formula & symmetry & method & result \\
\hline
Ca6AsP2I3 & C2/m & DFT (PBEsol) & static dielectric constant ε0 12.5 \\
SnPb2S2Se & I4/mmm & PET-OMAD-S (machine-learned potential) & B0 53 GPa \\